Calculated properties

substitutional Zn on an In site near the amorphous HfO2/amorphous In2O3 interface, 3.1 Å into the a-In2O3 from interface 1 by TASK (remark: one site in one model; a metastable level in HSE06; the glass itself may hold the carrier; includes a wider rearrangement of the stack; the same calculation in HSE06 missed its lab check) → (0/-1) charge transition level above the VBM of amorphous In2O3 0.58 eV